AM05 run on CsRbK2Zn2O4 (Amm2) finished: me* = 0.57 m_0